Crystal	Space group	Case	Method	Average distance between the defect N atom and 4 neighboring Zn atoms [Å]
wurtzite ZnO	P6_3mc	nitrogen incorporated on the oxygen sublattice, defect charge -1, point group C3v	PBEsol at r2SCAN's lattice	1.906